Computed values

1. Ag1 O3 Sb1 [Fd3̄m], Mn dopant on an Ag site (Mn_Ag), 1/8 substitution: DFT-PBEsol (remark: doubtful: the moment doesn't fit the electron count, so bands are partly filled on this k-mesh) theoretical energy of the lowest unoccupied state relative to the highest occupied state 0.000 eV
2. ordered Ta₀.₂₅Nb₀.₇₅P [Cm], Mo dopant on a Nb site (Mo_Nb) (site 1 of 3), 11.1% Mo substitution: DFT-PBE theoretical energy of the lowest unoccupied state relative to the highest occupied state 0.000 eV
3. Al1 Cd1 In1 O4 [R3m], Pb dopant on an Al site (Pb_Al), 1/4 substitution: AM05 theoretical energy of the lowest unoccupied state relative to the highest occupied state 0.000 eV
4. Al1 Ge2 Sb1 Te5 [P3m1], neutral F interstitial defect (Fᵢ), 36-atom supercell: vdW-DF-cx (remark: doubtful: the moment doesn't fit the electron count, so bands are partly filled on this k-mesh) theoretical energy of the lowest unoccupied state relative to the highest occupied state 0.000 eV
5. GeSi7 [P-43m], Ga substituting for Ge, 12.5% Ga: GFN1-xTB (tight binding) theoretical energy of the lowest unoccupied state relative to the highest occupied state 0.000 eV
6. Pb3SnS4 [P4/mmm], Bi substituting for S (next to 2 Pb and 4 Sn), 6.25% Bi: DFT-r2SCAN theoretical energy of the lowest unoccupied state relative to the highest occupied state 0.000 eV
7. ordered Ta₀.₅Nb₀.₅Sb [Imm2]: DFT-PBE theoretical energy of the lowest unoccupied state relative to the highest occupied state 0.000 eV
8. Ag3 K1 Se2 [C2/m]: vdW-DF-C09 theoretical energy of the lowest unoccupied state relative to the highest occupied state 0.000 eV
9. ReNCl4 [I4]: DFT-HSE06 theoretical energy of the lowest unoccupied state relative to the highest occupied state 1.759 eV
10. Al2 N1 P1 [P3m1], Sn dopant on an Al site (Sn_Al) (4-fold site), (0001) biaxial strain ε∥ = +1% (ordered-cell indexing), 1 of 18 sublattice sites: DFT-PBEsol theoretical energy of the lowest unoccupied state relative to the highest occupied state 0.000 eV
11. Al1 Ga3 In2 Sb6 [P3m1], S dopant on a Sb site (S_Sb) (site 6 of 6), 1/18 substitution: DFT (LDA) theoretical energy of the lowest unoccupied state relative to the highest occupied state 0.000 eV
12. B20 RuSi, Cu dopant on a Ru site (Cu_Ru), 1/32 substitution: DFT-PBE theoretical energy of the lowest unoccupied state relative to the highest occupied state 0.000 eV